crystal  space group  system  method  remark  result
adsorbed O₃ on Cu(111)  -  -  RPBE//rev-vdW-DF2  the same calculation in rev-vdW-DF2 missed its lab check; some starts fell apart, so it may be short-lived  adsorption energy (negative values indicate binding) -1.52 eV; E_form using H₂O gas and H₂ gas as references 7.04 eV
zinc blende Al0.67Sc0.33N with Ca on 8.33% of the cation sites and O on 8.33% of the anion sites  -  stress-free, one quasi-random Al28Sc16Ca4N44O4 cell  HSE06 on r2SCAN+rVV10 geometries  not checked against measurements  valence-band maximum relative to that of the wurtzite phase, aligned at the anions 0.10 eV; CBM offset from the wurtzite phase with alignment at the anions -0.63 eV
native copper oxide modeled as Cu₂O(100) with 5.6 bridging OH nm⁻²  -  reaction O-H* + Ru(tmm)(CO)3 → O-Ru(CO)3(tmm·H)* (Ru(tmm)(CO)3 = tricarbonyl(trimethylenemethane)ruthenium) at a full inhibitor layer of butanethiol (bound by BuSH + OH* → C4H9S* + H2O; 5.6 per nm²), less one molecule per cell,, supercell area 1.43 nm², p_gas = 10 Pa  transition-state theory on rev-vdW-DF2//r2SCAN+rVV10  not checked against measurements; from a constrained structure, not a true saddle; with estimated vibrations  decadic logarithm of the rate coefficient in s⁻¹ for reaction out of the adsorbed state at 250 °C -32.1
CHOH on the (110) surface of molybdenum precovered with 7.1 fluorine atoms per nm²  -  lateral cell area: 1.12 nm²  RPBE//rev-vdW-DF2  the same calculation in rev-vdW-DF2 missed its lab check on clean surfaces; the layer rearranges into a higher form than its reference, and a lower one may exist; an adsorbed state may be short-lived  adsorption energy relative to that on the clean surface (positive = destabilized) 0.71 eV
gas-phase reaction SeMeEt → SeMe + Et  -  -  r2SCAN-D4//PBE0-D3(BJ)  -  DH_298 (bond dissociation enthalpy) 234.3 kJ/mol
bare Ir(111) surface  -  reaction WCl5 → WCl4* + Cl* (dissociative adsorption), lateral cell area of 1.02 nm²  r2SCAN+rVV10  -  TS bond length of the W–Cl bond that is cleaved 3.01 angstrom; lower bound on the TS imaginary frequency 76 cm⁻¹
CHNH₂* on the Ni-terminated δ-Ni₂Si(100) surface (axes b < a < c)  -  -  r2SCAN+rVV10//rev-vdW-DF2  the same calculation in rev-vdW-DF2 missed its lab check  ΔEf (vs. CH₄(g), NH₃(g), H₂(g)) 1.11 eV
reaction Ni(CH3N(CH3)CHCH(CH3)O)(dmap)* → Ni(dmap)* + CH3N(CH3)CHCH(CH3)O* on Si-terminated NiSi2(111)  -  dmap: 1-dimethylamino-2-propoxide  rev-vdW-DF2  this method puts whole depositions too far uphill  ΔE of reaction with adsorbates at infinite separation -1.33 eV
TaC  No. 225  bound O–vacancy pair, with the vacancy on the Ta site,  PBEsol on rescaled r2SCAN geometries  not checked against measurements  log₁₀ cv for 50% O trapping at 100 °C (cv in vacancies per host atom) -50.2; log₁₀ cv for 50% O trapping at 400 °C (cv in vacancies per host atom) -28.5; log₁₀ cv for 50% O trapping at 800 °C (cv in vacancies per host atom) -18.4
reaction CoCp2* → Co(cyclo[CCHCHCHCH])(Cp)* + H* on Al/Co-terminated CoAl(110)  -  -  r2SCAN+rVV10//rev-vdW-DF2  the same calculation in rev-vdW-DF2 missed its lab check; the slab's lower magnetic state isn't used  transition-state level on the energy profile, with the gas-phase reactant as zero -1.33 eV
a shorted capacitor of wurtzite AlN (0001) between Al(001) electrodes  -  8 cation planes thick, fcc Al strained to fit the film, abrupt single-domain model, planes counted from the interface that the polarization points away from  r2SCAN+rVV10  not checked against measurements; an electrode reconstructed  polar cation–anion off-centring along the film normal in cation layer 7 0.59 angstrom; polar cation–anion off-centring along the film normal in cation layer 8 0.62 angstrom
Zr-substituted rutile TiO₂ (1 Zr_Ti per 8-f.u. cell)  -  coherent (110) epilayer on SnO₂ substrate, SG Cm  r2SCAN+rVV10  not checked against measurements; functionals give different space groups; for one orientation of the dopants  energy of the strained cell relative to the stress-free cell 184.1 meV per formula unit; average in-plane stress (tensile positive) 13.8 GPa; in-plane strain imposed via the basal lattice parameter (positive = tensile) 2.63 %; in-plane strain ε∥ applied via c (> 0 for tension) 6.98 %
MgO  Fm-3m  recoiling O atom, bonded to 6 Mg, 184-atom cell at 0 K, kicked about 3° off [211], 33° from pointing at a bonded neighbour, on a line that passes 1.1 Å from the Mg atom 1.8 Å ahead, one trajectory after a recoil of 74 eV  r2SCAN molecular dynamics  the pseudopotentials are a few % off in the closest collision  excess potential energy over the defect-free crystal at t = 28.02 fs 37.77 eV; excess potential energy over the defect-free crystal at t = 41.25 fs 43.56 eV; excess potential energy over the defect-free crystal at t = 63.28 fs 48.39 eV; excess potential energy over the defect-free crystal at t = 94.7 fs 41.45 eV; excess potential energy over the defect-free crystal at t = 140.41 fs 38.00 eV; excess potential energy over the defect-free crystal at t = 208.88 fs 28.55 eV
RuAl(110) (clean surface)  -  O atom (in C4O4W; bonded to C, and to Ru of the surface; O-C 1.19 Å, O-surface Ru 2.29 Å) of reacted W(CO)6 (split into C4O4W (on Al and Ru) and 2 × CO (on Ru)), adsorbed at an areal density of 1.00/nm²  r2SCAN+rVV10  other products may be lower  z − z(top heavy atom of the adsorbate-free surface) 2.3 angstrom
first transition state in the aqueous cleavage of the Si-Si bond of Si(GeH3)2(OH)-SiH3 (a cluster model of SiGe) by OH⁻  -  3 further explicit waters, etchant at 1 mol/L, associative path; at this point: Si-O forms  B3LYP-D4/C-PCM  -  Si–Si distance to the leaving group 2.343 angstrom; abs(ν_imag) 50 cm⁻¹; incipient Si–O bond length 2.622 angstrom; angle between the forming bond and the leaving-group bond 74 °
gaseous SiMe2(iBu)  -  name: isobutyldimethylsilicon  ωB97M-V//ωB97X-D3(BJ)  -  Si 3p character of the vertically ionized orbital 64 %; Si 3s character of the vertically ionized orbital 11 %; H 1s character of the vertically ionized orbital 11 %; C 2p character of the vertically ionized orbital 9 %; hole-orbital RMS radius (vertical ionisation) 1.8 angstrom
gas-phase dissociative ionization e⁻ + GeEtCl2 → GeCl2⁺ + C2H5 + 2 e⁻  -  -  PBE0-D3(BJ)//ωB97X-D3(BJ)  not checked against measurements  0 K thermochemical threshold energy 11.22 eV
gaseous TeOCl  -  name: chlorooxotellurium  B2GP-PLYP-D3(BJ)//ωB97X-D3(BJ)  a ground state's spin is unsure  EA_ad 2.23 eV
rutile TiO2 with 2 Sn for Ti in 8 formula units  -  one quasi-random cell, stress-free, space group P1  HSE06 on r2SCAN+rVV10 geometries  not checked against measurements  computed Eg 3.52 eV
isolated neutral V–As atom pair  -  zero of energy at infinitely separated atoms, lowest electronic state obtained  scalar-relativistic MP2  not checked against measurements  interatomic potential energy U(r) at r = 1.2 Å 41.61 eV; interatomic potential energy U(r) at r = 1.3 Å 25.88 eV; interatomic potential energy U(r) at r = 1.4 Å 15.96 eV; interatomic potential energy U(r) at r = 1.5 Å 9.178 eV; interatomic potential energy U(r) at r = 1.6 Å 4.567 eV; interatomic potential energy U(r) at r = 1.8 Å 0.133 eV
a single Mo adatom at a B step (with a triangular microfacet) of Pt(111)  -  -  PBEsol  the adatom is metastable, as it's lower once it enters or rearranges the surface  dNN(Pt) at the step foot 2.49 angstrom; q_Bader at the step foot 1.05 e; magnitude of the Hirshfeld-partitioned spin moment at the step foot 0.00 μB
Al2O3  R-3c  corundum-type structure, in tension along [10-11], other stresses relaxed  RPBE  the same calculation in r2SCAN missed its lab check  ideal tensile strength σ_ideal at the first Cauchy stress maximum 23.9 GPa
gas-phase dissociative ionization e⁻ + BBr3(PMe3) → BBr3⁺ + PMe3 + 2 e⁻  -  -  r2SCAN-D4//ωB97X-D3(BJ)  not checked against measurements  0 K thermochemical threshold energy 11.68 eV
β-Si₃N₄  -  Rh at an interstitial site, overall spin moment 1 μB when the defect charge is -2, 0 μB when it is -3  HISS  one charge is never the lowest (negative U); the same atoms are lower as another defect  ΔQ in the one-dimensional configuration coordinate diagram (-2/-3) 2.05 amu^½ Å; largest shift in atomic position between the relaxed -2 and -3 charge states 0.27 angstrom